Relaxed structures from a DFT study of N on O's site in ZrO2 (P21/c)

They can include metastable forms and reference structures, such as a clean host or a free molecule. Learned potentials proposed many of the starting structures, and made any amorphous part.

A periodic cell (NO95Zr48, charge -1), relaxed in HSE06:
144
Lattice="-4.2917 -10.4497 -5.2508 4.2917 -10.4497 5.2508 -11.1685 5.2249 5.2802" pbc="T T T"
Zr -3.381 -10.231 -3.723
O -4.951 -9.105 -2.747
O -4.504 -11.792 -2.494
O -4.494 -6.568 -2.495
O -2.616 -14.773 -1.837
O -7.779 -9.565 -1.822
O -2.623 -9.549 -1.831
O -2.622 -4.328 -1.83
Zr -6.082 -10.663 -1.517
Zr -6.063 -5.452 -1.517
Zr -3.815 -13.28 -1.098
Zr -3.817 -8.061 -1.094
Zr -9.013 -8.002 -1.051
O -2.103 -17.39 -0.793
O -7.258 -12.173 -0.775
O -2.111 -12.159 -0.78
O -7.235 -6.955 -0.79
O -12.474 -6.918 -0.773
O -2.105 -6.941 -0.788
O -0.228 -19.63 -0.127
O -5.377 -14.407 -0.12
O -0.229 -14.402 -0.125
O -10.541 -9.218 -0.096
O -5.372 -9.184 -0.114
O -0.225 -9.179 -0.126
O -5.381 -3.959 -0.116
O -0.248 -3.956 -0.127
O -10.55 -3.898 -0.116
O -4.929 -11.721 0.14
N -10.087 -6.494 0.114
O -4.919 -6.495 0.137
O -3.048 -13.957 0.792
O -8.187 -8.752 0.811
O -3.044 -8.736 0.798
O -13.361 -3.504 0.823
O -8.198 -3.519 0.791
O -3.054 -3.509 0.8
Zr -1.337 -18.064 1.102
Zr -6.49 -12.843 1.118
Zr -1.341 -12.839 1.107
Zr -11.611 -7.585 1.098
Zr -6.496 -7.616 1.112
Zr -1.333 -7.613 1.1
Zr -11.639 -2.394 1.123
Zr -6.501 -2.394 1.113
Zr -1.342 -2.39 1.106
Zr -4.246 -15.455 1.528
Zr 0.909 -15.452 1.526
Zr -9.398 -10.227 1.543
Zr -4.244 -10.227 1.535
Zr 0.906 -10.227 1.525
Zr -9.424 -5.037 1.502
Zr -4.248 -5.005 1.537
Zr 0.917 -4.994 1.515
Zr -4.247 0.234 1.556
O -2.526 -16.565 1.832
O -2.536 -11.348 1.847
O -2.533 -6.122 1.838
O -2.541 -0.899 1.84
O -7.689 -11.359 1.859
O -12.855 -6.124 1.875
O -7.673 -6.121 1.851
O -7.692 -0.904 1.85
O -5.799 -14.33 2.511
O -0.656 -14.329 2.505
O -10.951 -9.107 2.53
O -5.806 -9.107 2.515
O -0.658 -9.107 2.505
O -10.973 -3.888 2.52
O -5.809 -3.882 2.517
O -0.655 -3.882 2.503
O -5.826 1.352 2.523
O -5.341 -17.014 2.71
O -0.205 -6.573 2.748
O -10.511 -11.797 2.776
O -5.356 -11.789 2.766
O -0.208 -11.791 2.761
O -10.518 -6.564 2.8
O -5.35 -6.568 2.767
O -10.511 -1.35 2.771
O -5.362 -1.345 2.77
O -8.64 -14.774 3.444
O -3.473 -14.777 3.418
O 1.672 -9.553 3.418
O -8.627 -9.55 3.438
O -3.477 -9.548 3.426
O -3.476 -4.328 3.425
O -8.634 0.893 3.429
O -8.632 -4.332 3.452
Zr -12.072 -10.669 3.749
Zr -6.923 -10.673 3.747
Zr -1.768 -10.671 3.742
Zr -6.933 -5.446 3.742
Zr -1.765 -5.448 3.727
Zr -6.921 -0.225 3.748
Zr -6.89 -15.92 3.775
Zr -12.078 -5.448 3.752
Zr -12.077 -0.225 3.752
Zr -9.822 -13.293 4.175
Zr -4.674 -13.287 4.163
Zr 0.473 -13.284 4.16
Zr -9.833 -8.062 4.172
Zr -4.678 -8.057 4.165
Zr 0.478 -8.058 4.154
Zr -9.822 -2.848 4.165
Zr -4.678 -2.84 4.17
Zr -9.831 2.384 4.18
O -8.127 -12.152 4.49
O -2.966 -12.159 4.472
O 2.18 -12.164 4.463
O -8.121 -6.943 4.484
O -2.967 -6.935 4.47
O -8.118 -1.718 4.484
O -6.244 -9.174 5.143
O -1.086 -9.178 5.137
O -6.238 -3.96 5.148
O -10.947 -11.713 5.406
O -5.787 -11.705 5.393
O -0.64 -11.719 5.392
O -10.948 -6.494 5.414
O -5.789 -6.498 5.398
O -0.631 -6.492 5.364
O -10.941 -1.266 5.4
O -5.782 -1.288 5.4
O -10.957 3.957 5.408
O -3.909 -8.741 6.05
O 1.243 -8.731 6.047
O -9.07 1.694 6.045
O -9.066 -8.736 6.069
O -9.067 -3.51 6.072
O -3.903 -3.522 6.057
Zr -7.354 -7.614 6.374
Zr -2.199 -7.611 6.361
Zr -7.352 -2.395 6.377
Zr -5.105 -10.225 6.794
Zr -5.096 -5.01 6.811
O -8.553 -11.345 7.115
O -8.559 -6.125 7.113
O -3.405 -6.144 7.113
O -8.548 -0.902 7.114
O -6.676 -9.113 7.77
O -6.678 -3.886 7.775
O -6.237 -6.571 8.023
Zr -7.786 -5.449 9.006

A periodic cell (NO95Zr48, charge +1), relaxed in HSE06:
144
Lattice="-4.2917 -10.4497 -5.2508 4.2917 -10.4497 5.2508 -11.1685 5.2249 5.2802" pbc="T T T"
Zr -3.39 -10.219 -3.732
O -4.972 -9.118 -2.731
O -4.675 -11.801 -2.511
O -4.494 -6.565 -2.487
O -7.717 -9.656 -1.959
O -2.585 -14.761 -1.84
O -2.64 -9.555 -1.837
O -2.571 -4.229 -1.843
Zr -6.072 -5.447 -1.521
Zr -5.995 -10.594 -1.404
Zr -3.81 -13.302 -1.084
Zr -8.946 -8.094 -1.12
Zr -3.793 -8.033 -1.089
O -7.218 -12.159 -0.867
O -2.103 -17.352 -0.768
O -2.136 -12.146 -0.777
O -7.251 -6.973 -0.8
O -12.401 -6.933 -0.766
O -2.112 -6.911 -0.775
O -0.22 -19.608 -0.111
O -5.379 -14.393 -0.117
O -0.217 -14.388 -0.127
O -10.515 -9.188 -0.125
O -5.36 -9.17 -0.087
O -0.227 -9.174 -0.124
O -10.55 -3.965 -0.101
O -5.381 -3.953 -0.108
O -0.222 -3.941 -0.138
O -10.063 -6.52 0.135
O -4.943 -6.498 0.146
O -4.918 -11.701 0.158
O -8.157 -8.799 0.725
O -3.049 -13.968 0.784
O -3.037 -8.735 0.794
O -13.355 -3.52 0.818
O -8.212 -3.538 0.793
O -3.034 -3.549 0.829
O -2.488 -0.875 0.935
Zr -1.348 -18.049 1.107
Zr -6.489 -12.843 1.107
Zr -1.338 -12.841 1.109
Zr -11.643 -7.617 1.123
Zr -6.507 -7.607 1.125
Zr -1.329 -7.62 1.111
Zr -1.238 -2.524 1.09
Zr -11.648 -2.386 1.131
Zr -6.526 -2.406 1.12
Zr -4.32 0.255 1.428
Zr -4.249 -15.454 1.536
Zr 0.908 -15.433 1.53
Zr -9.396 -10.232 1.531
Zr -9.414 -5.011 1.541
Zr 0.955 -5.038 1.532
Zr -4.232 -10.217 1.565
Zr 0.908 -10.232 1.551
Zr -4.247 -5.018 1.556
O -2.537 -16.565 1.85
O -7.688 -11.353 1.838
O -2.554 -11.362 1.853
O -7.718 -6.161 1.871
O -12.876 -6.149 1.877
O -2.541 -6.147 1.864
O -7.697 -0.912 1.863
O -5.815 -14.328 2.508
O -0.667 -14.35 2.5
O -10.955 -9.108 2.512
O -5.812 -9.096 2.52
O -0.654 -9.125 2.503
O -10.975 -3.886 2.527
O -5.812 -3.881 2.521
O -0.612 -3.941 2.524
O -5.801 1.347 2.497
O -0.197 -6.58 2.749
O -5.331 -1.334 2.737
O -5.355 -17.023 2.762
O -10.494 -11.785 2.772
O -5.371 -11.788 2.769
O -0.234 -11.806 2.762
O -10.529 -6.564 2.774
O -5.374 -6.56 2.781
O -10.517 -1.343 2.773
O -8.622 -14.763 3.433
O -3.488 -14.783 3.426
O -8.606 -9.505 3.392
O -3.484 -9.542 3.433
O 1.725 -9.447 3.364
O -8.623 -4.308 3.403
O -3.477 -4.336 3.436
O -8.615 0.9 3.428
Zr -6.913 -15.897 3.746
Zr -6.925 -10.664 3.74
Zr -1.794 -10.691 3.728
Zr -1.771 -5.458 3.739
Zr -12.071 -0.222 3.742
Zr -6.92 -0.237 3.74
Zr -12.052 -10.668 3.764
Zr -12.086 -5.448 3.761
Zr -6.929 -5.438 3.756
Zr 0.495 -8.038 4.142
Zr -4.663 -2.825 4.149
Zr -9.817 -13.272 4.174
Zr -4.694 -13.287 4.162
Zr 0.441 -13.291 4.203
Zr -9.823 -8.053 4.175
Zr -4.69 -8.053 4.177
Zr -9.828 -2.849 4.172
Zr -9.797 2.4 4.157
O -3.008 -12.17 4.471
O -8.131 -12.139 4.497
O -8.159 -6.875 4.549
O -2.981 -6.935 4.485
O -8.126 -1.708 4.494
N 1.94 -11.847 4.812
O -6.246 -9.179 5.148
O -1.096 -9.176 5.122
O -6.23 -3.955 5.144
O -10.938 -11.704 5.412
O -5.797 -11.724 5.399
O -0.732 -11.717 5.379
O -10.957 -6.491 5.41
O -5.803 -6.495 5.412
O -0.65 -6.48 5.38
O -10.937 -1.265 5.402
O -5.783 -1.28 5.381
O -10.91 3.937 5.4
O -9.039 -8.771 6.032
O 1.205 -8.677 6.042
O -9.026 -3.578 6.029
O -3.903 -3.492 6.042
O -3.91 -8.738 6.06
O -9.054 1.696 6.052
Zr -7.363 -7.611 6.398
Zr -2.215 -7.595 6.362
Zr -7.343 -2.407 6.367
Zr -5.107 -10.229 6.791
Zr -5.101 -4.991 6.797
O -8.568 -11.356 7.143
O -3.4 -6.116 7.109
O -8.545 -0.935 7.133
O -8.635 -6.25 7.288
O -6.656 -9.103 7.777
O -6.66 -3.873 7.774
O -6.225 -6.549 8.033
Zr -7.772 -5.412 9.044

A periodic cell (NO95Zr48, charge +3), relaxed in HSE06:
144
Lattice="-4.2917 -10.4497 -5.2508 4.2917 -10.4497 5.2508 -11.1685 5.2249 5.2802" pbc="T T T"
Zr -3.367 -10.215 -3.706
O -4.957 -9.112 -2.748
O -4.472 -11.779 -2.495
O -4.46 -6.571 -2.511
O -7.753 -9.562 -1.853
O -2.634 -14.808 -1.823
O -2.65 -9.604 -1.776
Zr -6.056 -10.69 -1.513
Zr -6.054 -5.469 -1.523
Zr -3.788 -13.268 -1.075
Zr -8.973 -8.064 -1.106
Zr -3.797 -8.049 -1.102
O -1.983 -7.088 -0.876
O -2.139 -17.415 -0.808
O -2.069 -12.195 -0.796
O -7.255 -6.954 -0.804
O -12.393 -6.921 -0.761
O -2.682 -4.474 -0.764
O -7.272 -12.148 -0.746
O -0.22 -19.641 -0.126
O -5.369 -14.408 -0.104
O -0.248 -14.426 -0.14
O -10.533 -9.178 -0.113
O -5.355 -9.198 -0.111
O -0.23 -9.165 -0.102
O -0.119 -3.963 -0.108
O -10.551 -3.934 -0.095
O -5.336 -3.897 -0.048
O -4.927 -11.732 0.135
O -10.056 -6.488 0.129
O -4.968 -6.49 0.117
N -2.607 -4.26 0.648
O -3.026 -13.955 0.813
O -8.203 -8.764 0.784
O -8.215 -3.5 0.812
O -3.099 -8.565 0.898
O -13.376 -3.461 0.862
Zr -1.274 -7.695 1.012
Zr -1.369 -18.113 1.088
Zr -6.504 -12.831 1.128
Zr -1.334 -12.832 1.081
Zr -6.531 -7.651 1.1
Zr -11.621 -7.614 1.125
Zr -11.659 -2.363 1.146
Zr -6.551 -2.36 1.132
Zr -1.223 -2.388 1.132
O -2.4 -5.519 1.326
Zr 0.848 -15.555 1.397
Zr -4.268 -10.217 1.533
Zr 0.935 -10.233 1.529
Zr -9.406 -5.01 1.536
Zr 0.941 -4.989 1.528
Zr -4.229 -15.458 1.55
Zr -9.408 -10.24 1.554
Zr -4.482 -5.026 1.552
Zr -4.241 0.213 1.552
O -2.496 -16.562 1.842
O -2.526 -11.292 1.79
O -7.697 -0.859 1.836
O -7.713 -11.379 1.895
O -12.826 -6.102 1.863
O -7.676 -6.125 1.852
O -2.572 -1.034 1.853
O -5.78 -14.324 2.527
O -10.967 -9.125 2.523
O -5.831 -9.094 2.526
O -0.641 -9.117 2.49
O -10.967 -3.883 2.534
O -0.622 -3.842 2.544
O -5.801 1.358 2.5
O -0.445 -14.351 2.553
O -5.891 -3.859 2.55
O -5.341 -17.007 2.747
O -0.25 -11.791 2.736
O -0.384 -6.565 2.695
O -10.52 -11.824 2.762
O -5.354 -11.772 2.762
O -10.501 -6.583 2.769
O -5.354 -6.554 2.759
O -10.492 -1.352 2.76
O -5.372 -1.334 2.757
O -3.48 -4.267 3.298
O -8.615 -14.759 3.429
O -3.429 -14.759 3.431
O -3.514 -9.56 3.432
O 1.653 -9.593 3.444
O -8.651 -4.362 3.447
O -8.631 0.907 3.423
O -8.642 -9.546 3.453
Zr -6.907 -15.888 3.74
Zr -12.1 -10.695 3.723
Zr -1.824 -10.624 3.712
Zr -12.065 -5.447 3.738
Zr -6.922 -0.21 3.748
Zr -6.93 -10.666 3.759
Zr -6.963 -5.464 3.78
Zr -1.756 -5.335 3.753
Zr -11.962 -0.262 3.828
Zr 0.353 -13.125 4.147
Zr 0.441 -8.057 4.139
Zr -9.823 -13.304 4.168
Zr -4.682 -13.276 4.164
Zr -9.843 -8.067 4.183
Zr -4.687 -8.041 4.17
Zr -9.792 -2.845 4.159
Zr -4.687 -2.819 4.18
Zr -9.783 2.4 4.172
O -2.959 -6.888 4.347
O 2.144 -12.281 4.525
O -2.951 -12.164 4.461
O -8.143 -6.958 4.518
O -8.099 -1.732 4.463
O -8.164 -12.113 4.555
O -1.104 -9.182 5.122
O -6.252 -9.173 5.167
O -6.241 -3.963 5.162
O -10.982 -11.742 5.362
O -5.797 -11.711 5.394
O -0.616 -11.736 5.375
O -10.94 -6.485 5.402
O -5.803 -6.504 5.395
O -0.63 -6.482 5.367
O -10.881 -1.273 5.382
O -5.786 -1.275 5.395
O -10.953 3.956 5.412
O 1.228 -8.757 6.034
O -3.905 -8.701 6.032
O -3.889 -3.551 6.021
O -9.055 -3.529 6.063
O -9.031 1.728 6.091
O -9.116 -8.745 6.16
Zr -2.189 -7.601 6.341
Zr -7.37 -7.646 6.396
Zr -7.338 -2.415 6.373
Zr -5.112 -10.204 6.782
Zr -5.107 -5.02 6.795
O -3.386 -6.125 7.09
O -8.567 -0.923 7.102
O -8.588 -11.226 7.232
O -8.571 -6.161 7.163
O -6.706 -9.13 7.809
O -6.689 -3.921 7.789
O -6.225 -6.584 8.032
Zr -7.792 -5.458 9.011

A periodic cell (NO95Zr48, charge +5), relaxed in HSE06:
144
Lattice="-4.2917 -10.4497 -5.2508 4.2917 -10.4497 5.2508 -11.1685 5.2249 5.2802" pbc="T T T"
Zr -3.775 -10.272 -3.59
O -5.084 -9.077 -2.691
O -4.542 -11.77 -2.46
O -4.501 -6.577 -2.507
O -2.618 -9.585 -2.028
O -2.568 -14.711 -1.905
O -2.611 -4.35 -1.866
O -7.812 -9.55 -1.811
Zr -6.054 -5.439 -1.51
Zr -6.167 -10.678 -1.431
Zr -3.805 -13.281 -1.086
Zr -3.844 -8.061 -1.066
Zr -8.963 -8.029 -1.12
O -2.102 -12.097 -0.876
O -2.114 -17.355 -0.791
O -2.143 -6.965 -0.758
O -7.301 -6.9 -0.762
O -7.322 -12.15 -0.718
O -0.117 -19.591 -0.057
O -5.358 -14.403 -0.118
O -0.223 -14.408 -0.133
O -10.54 -9.205 -0.093
O -5.404 -9.187 -0.086
O -0.214 -9.178 -0.1
O -5.385 -3.961 -0.115
O -0.243 -4.01 -0.118
O -10.43 -3.874 -0.102
O -10.356 -6.554 0.007
O -4.953 -11.735 0.143
O -4.937 -6.532 0.127
N -12.525 -5.096 0.388
O -3.005 -13.959 0.736
O -3.004 -8.83 0.71
O -13.126 -4.037 0.672
O -8.235 -8.738 0.792
O -3.055 -3.561 0.756
O -8.16 -3.511 0.823
Zr -1.371 -18.016 1.087
Zr -6.483 -12.868 1.099
Zr -1.321 -12.832 1.103
Zr -6.51 -7.633 1.126
Zr -1.359 -7.619 1.126
Zr -6.454 -2.377 1.132
Zr -1.434 -2.433 1.115
Zr -11.459 -2.282 1.143
Zr -11.491 -7.905 1.164
O -12.803 -6.005 1.178
Zr -4.197 -15.454 1.489
Zr 0.902 -15.474 1.524
Zr -9.307 -10.3 1.537
Zr -4.243 -10.243 1.548
Zr -9.366 -4.971 1.548
Zr -4.269 -5.023 1.539
Zr 0.895 -5.024 1.541
Zr -4.251 0.234 1.519
Zr 0.932 -10.226 1.559
O -2.518 -16.547 1.833
O -7.695 -11.434 1.914
O -2.541 -11.381 1.857
O -7.779 -6.178 1.873
O -2.585 -6.193 1.891
O -7.694 -0.886 1.886
O -2.527 -0.885 1.86
O -5.783 -14.339 2.499
O -0.645 -14.326 2.492
O -5.823 -9.129 2.529
O -0.634 -9.084 2.521
O -11.01 -3.88 2.504
O -5.826 -3.902 2.526
O -0.637 -3.862 2.501
O -5.811 1.368 2.524
O -10.88 -9.187 2.555
O -5.307 -16.961 2.719
O -10.52 -11.81 2.746
O -10.73 -6.587 2.73
O -0.188 -6.519 2.737
O -5.347 -11.801 2.779
O -0.194 -11.778 2.751
O -5.408 -6.568 2.759
O -10.479 -1.319 2.772
O -5.358 -1.345 2.759
O -8.579 -14.681 3.365
O -3.45 -14.739 3.39
O -8.598 -9.57 3.437
O -3.439 -9.486 3.382
O 1.701 -9.53 3.431
O -8.678 -4.334 3.414
O -3.451 -4.274 3.362
O -8.6 1.051 3.432
Zr -6.789 -15.709 3.636
Zr -1.749 -10.645 3.729
Zr -1.788 -5.433 3.735
Zr -12.136 -0.294 3.747
Zr -6.912 -0.233 3.721
Zr -12.095 -10.665 3.757
Zr -6.895 -10.662 3.764
Zr -6.941 -5.451 3.754
Zr -12.03 -5.364 3.875
Zr 0.465 -13.292 4.13
Zr -9.853 -13.201 4.062
Zr -10.048 2.296 4.129
Zr -4.568 -13.238 4.157
Zr -9.811 -8.085 4.203
Zr -4.668 -8.046 4.165
Zr 0.462 -8.043 4.159
Zr -4.701 -2.874 4.164
Zr -9.812 -2.806 4.196
O 2.195 -12.196 4.454
O -2.942 -12.108 4.519
O -8.164 -6.918 4.508
O -8.134 -1.685 4.483
O -8.126 -12.202 4.581
O -3.033 -6.819 4.582
O -1.087 -9.161 5.145
O -6.225 -9.153 5.159
O -6.261 -3.957 5.151
O -10.912 -11.741 5.376
O -5.742 -11.656 5.41
O -0.603 -11.716 5.383
O -10.931 -6.483 5.413
O -5.816 -6.493 5.409
O -0.632 -6.496 5.363
O -10.965 -1.292 5.402
O -5.784 -1.286 5.385
O -10.98 3.937 5.435
O -9.047 -8.781 6.045
O -3.864 -8.751 6.011
O 1.259 -8.733 6.035
O -3.858 -3.639 6.008
O -9.024 1.898 5.966
O -9.056 -3.505 6.058
Zr -7.359 -2.395 6.349
Zr -7.369 -7.617 6.363
Zr -2.194 -7.599 6.379
Zr -5.05 -10.157 6.804
Zr -5.109 -5.027 6.805
O -8.595 -11.505 7.144
O -8.538 -6.123 7.143
O -8.533 -0.844 7.082
O -3.5 -6.306 7.395
O -6.72 -9.142 7.782
O -6.657 -3.899 7.779
O -6.223 -6.595 8.077
Zr -7.809 -5.448 9.014

A periodic cell (NO95Zr48, charge +4, net moment 1 μB), relaxed in HSE06:
144
Lattice="-4.2917 -10.4497 -5.2508 4.2917 -10.4497 5.2508 -11.1685 5.2249 5.2802" pbc="T T T"
Zr -3.682 -10.268 -3.648
O -5.045 -9.091 -2.72
O -4.521 -11.762 -2.489
O -4.512 -6.575 -2.501
O -2.626 -9.555 -1.979
O -2.569 -14.72 -1.908
O -2.614 -4.348 -1.869
O -7.8 -9.539 -1.823
Zr -6.141 -10.672 -1.462
Zr -6.061 -5.44 -1.512
Zr -3.803 -13.277 -1.104
Zr -3.839 -8.068 -1.079
Zr -8.972 -8.031 -1.114
O -2.089 -12.114 -0.903
O -2.12 -17.36 -0.789
O -2.147 -6.951 -0.753
O -7.308 -6.896 -0.761
O -7.312 -12.141 -0.732
O -0.151 -19.608 -0.075
O -5.358 -14.401 -0.125
O -0.221 -14.416 -0.134
O -10.56 -9.184 -0.087
O -5.404 -9.184 -0.101
O -0.224 -9.184 -0.127
O -5.385 -3.956 -0.121
O -0.243 -4.007 -0.128
O -10.419 -3.873 -0.112
O -10.329 -6.549 0.034
O -4.945 -11.732 0.129
O -4.947 -6.521 0.13
N -12.573 -5.17 0.368
O -3.011 -13.958 0.729
O -3.021 -8.806 0.73
O -13.11 -3.968 0.666
O -3.05 -3.561 0.75
O -8.233 -8.742 0.788
O -8.152 -3.519 0.813
Zr -1.371 -18.029 1.094
Zr -6.485 -12.863 1.092
Zr -1.325 -12.831 1.09
Zr -6.508 -7.629 1.122
Zr -1.36 -7.616 1.119
Zr -6.462 -2.375 1.128
Zr -1.425 -2.42 1.11
Zr -11.504 -2.323 1.131
Zr -11.511 -7.85 1.194
O -12.764 -5.97 1.418
Zr -4.209 -15.451 1.495
Zr 0.899 -15.474 1.521
Zr -9.325 -10.29 1.538
Zr -4.246 -10.237 1.539
Zr 0.918 -10.228 1.54
Zr -9.368 -4.98 1.541
Zr -4.265 -5.019 1.532
Zr 0.902 -5.017 1.532
Zr -4.257 0.235 1.521
O -2.532 -16.557 1.836
O -2.543 -11.377 1.845
O -7.701 -11.428 1.902
O -7.759 -6.17 1.869
O -2.581 -6.188 1.891
O -7.702 -0.89 1.888
O -2.544 -0.899 1.858
O -5.796 -14.341 2.501
O -0.649 -14.325 2.486
O -5.822 -9.125 2.522
O -0.641 -9.085 2.51
O -10.973 -3.883 2.508
O -5.817 -3.895 2.52
O -0.636 -3.86 2.494
O -5.815 1.368 2.526
O -10.9 -9.177 2.554
O -5.328 -16.959 2.734
O -0.201 -11.778 2.745
O -0.19 -6.52 2.739
O -10.522 -11.818 2.757
O -5.351 -11.799 2.769
O -10.632 -6.598 2.758
O -5.397 -6.567 2.761
O -10.496 -1.331 2.766
O -5.366 -1.337 2.76
O -8.557 -14.627 3.316
O -3.449 -14.732 3.381
O -8.603 -9.564 3.43
O -3.445 -9.491 3.384
O 1.689 -9.531 3.42
O -8.654 -4.326 3.409
O -3.446 -4.27 3.355
O -8.608 1.043 3.425
Zr -6.825 -15.709 3.675
Zr -1.754 -10.647 3.725
Zr -1.788 -5.433 3.735
Zr -12.134 -0.295 3.742
Zr -6.923 -0.224 3.729
Zr -12.09 -10.678 3.759
Zr -6.905 -10.669 3.761
Zr -12.037 -5.368 3.809
Zr -6.935 -5.45 3.75
Zr 0.463 -13.294 4.127
Zr -9.844 -13.239 4.088
Zr -10.043 2.303 4.128
Zr -4.581 -13.239 4.153
Zr -9.81 -8.079 4.201
Zr -4.67 -8.049 4.164
Zr 0.459 -8.045 4.157
Zr -4.692 -2.864 4.155
Zr -9.815 -2.815 4.184
O 2.185 -12.19 4.451
O -2.95 -12.102 4.517
O -8.151 -6.922 4.506
O -8.137 -1.682 4.486
O -8.139 -12.176 4.573
O -3.037 -6.817 4.586
O -1.095 -9.161 5.141
O -6.255 -3.95 5.147
O -6.228 -9.158 5.153
O -10.923 -11.75 5.39
O -5.761 -11.672 5.406
O -0.609 -11.715 5.38
O -10.939 -6.484 5.404
O -5.811 -6.491 5.408
O -0.642 -6.497 5.371
O -10.962 -1.29 5.4
O -5.788 -1.278 5.386
O -10.984 3.929 5.416
O -3.872 -8.756 6.014
O 1.252 -8.739 6.03
O -3.85 -3.639 5.981
O -9.025 1.889 5.957
O -9.046 -8.78 6.05
O -9.06 -3.508 6.053
Zr -7.369 -7.614 6.362
Zr -2.207 -7.594 6.389
Zr -7.359 -2.395 6.352
Zr -5.067 -10.174 6.797
Zr -5.105 -5.016 6.799
O -8.607 -11.506 7.145
O -8.55 -6.125 7.132
O -8.536 -0.854 7.084
O -3.518 -6.31 7.408
O -6.72 -9.142 7.778
O -6.66 -3.907 7.776
O -6.232 -6.594 8.067
Zr -7.818 -5.448 9.006

A periodic cell (NO95Zr48, charge +4, net moment 1 μB), relaxed in HSE06:
144
Lattice="-4.2917 -10.4497 -5.2508 4.2917 -10.4497 5.2508 -11.1685 5.2249 5.2802" pbc="T T T"
Zr -3.353 -10.196 -3.705
O -4.953 -9.103 -2.746
O -4.467 -11.767 -2.501
O -4.448 -6.56 -2.501
O -7.753 -9.558 -1.854
O -2.656 -14.813 -1.824
O -2.646 -9.604 -1.777
Zr -6.057 -10.676 -1.51
Zr -6.047 -5.465 -1.518
Zr -3.787 -13.26 -1.074
Zr -8.978 -8.059 -1.108
Zr -3.787 -8.044 -1.106
O -1.955 -7.105 -0.908
O -2.143 -17.411 -0.809
O -7.268 -12.151 -0.755
O -2.068 -12.196 -0.8
O -7.251 -6.954 -0.808
O -12.395 -6.925 -0.765
O -2.676 -4.516 -0.768
O -0.219 -19.633 -0.125
O -5.362 -14.402 -0.098
O -0.256 -14.427 -0.134
O -10.537 -9.181 -0.112
O -5.353 -9.191 -0.112
O -0.218 -9.177 -0.107
O -0.151 -3.968 -0.108
O -10.545 -3.932 -0.099
O -5.288 -3.876 -0.007
O -4.928 -11.725 0.129
O -10.057 -6.489 0.126
O -4.967 -6.474 0.136
N -2.594 -4.385 0.549
O -3.026 -13.946 0.813
O -8.209 -8.763 0.779
O -8.211 -3.495 0.813
O -3.095 -8.549 0.894
O -13.369 -3.456 0.853
Zr -1.258 -7.724 0.99
Zr -1.367 -18.11 1.087
Zr -6.5 -12.827 1.127
Zr -1.337 -12.827 1.077
Zr -6.545 -7.66 1.091
Zr -11.624 -7.615 1.123
Zr -11.648 -2.373 1.127
Zr -6.555 -2.347 1.123
Zr -1.192 -2.337 1.147
O -2.399 -5.535 1.208
Zr 0.852 -15.557 1.396
Zr -4.272 -10.211 1.53
Zr 0.942 -10.238 1.526
Zr -9.404 -5.013 1.528
Zr 0.936 -4.988 1.525
Zr -4.218 -15.452 1.559
Zr -9.414 -10.241 1.555
Zr -4.574 -5.043 1.634
Zr -4.244 0.227 1.553
O -2.484 -16.554 1.849
O -2.528 -11.278 1.784
O -2.567 -1.025 1.846
O -7.687 -0.845 1.829
O -7.714 -11.377 1.887
O -12.823 -6.099 1.858
O -7.665 -6.116 1.853
O -5.772 -14.319 2.529
O -10.979 -9.128 2.525
O -5.831 -9.08 2.526
O -0.631 -9.112 2.486
O -10.963 -3.885 2.528
O -0.653 -3.831 2.529
O -5.801 1.363 2.502
O -0.427 -14.342 2.574
O -5.925 -3.855 2.572
O -5.337 -17.002 2.745
O -0.257 -11.772 2.728
O -0.422 -6.549 2.679
O -10.464 -1.363 2.746
O -5.366 -1.336 2.749
O -10.526 -11.822 2.758
O -5.351 -11.763 2.755
O -10.499 -6.589 2.763
O -5.37 -6.539 2.777
O -3.472 -4.271 3.239
O -8.614 -14.754 3.422
O -3.414 -14.751 3.436
O 1.653 -9.599 3.448
O -8.646 -9.546 3.449
O -3.517 -9.545 3.43
O -8.636 0.899 3.426
O -8.664 -4.378 3.453
Zr -6.909 -15.886 3.737
Zr -12.107 -10.691 3.721
Zr -1.833 -10.602 3.707
Zr -12.058 -5.451 3.73
Zr -6.92 -0.21 3.746
Zr -6.932 -10.663 3.752
Zr -6.996 -5.468 3.812
Zr -1.741 -5.334 3.787
Zr -11.902 -0.298 3.786
Zr 0.342 -13.07 4.136
Zr 0.445 -8.055 4.137
Zr -9.823 -13.297 4.164
Zr -4.68 -13.268 4.159
Zr -9.854 -8.073 4.183
Zr -4.691 -8.04 4.185
Zr -9.778 -2.854 4.159
Zr -4.685 -2.808 4.189
Zr -9.782 2.396 4.172
O -2.972 -6.862 4.355
O 2.15 -12.306 4.53
O -2.943 -12.159 4.455
O -8.158 -12.114 4.544
O -8.154 -6.966 4.528
O -8.088 -1.741 4.457
O -1.108 -9.162 5.119
O -6.25 -9.172 5.167
O -6.239 -3.965 5.171
O -10.982 -11.74 5.36
O -5.788 -11.709 5.384
O -0.618 -11.705 5.362
O -10.939 -6.49 5.4
O -5.813 -6.508 5.405
O -0.627 -6.472 5.364
O -10.862 -1.283 5.374
O -5.777 -1.281 5.389
O -10.949 3.972 5.415
O -3.9 -8.697 6.03
O 1.226 -8.749 6.031
O -3.874 -3.566 6
O -9.047 -3.535 6.062
O -9.05 1.736 6.092
O -9.117 -8.751 6.162
Zr -2.184 -7.593 6.345
Zr -7.374 -7.654 6.402
Zr -7.338 -2.413 6.374
Zr -5.101 -10.201 6.77
Zr -5.105 -5.022 6.796
O -3.386 -6.126 7.093
O -8.573 -0.92 7.099
O -8.571 -11.229 7.219
O -8.572 -6.167 7.17
O -6.7 -9.142 7.806
O -6.691 -3.924 7.792
O -6.227 -6.59 8.037
Zr -7.783 -5.444 9.005
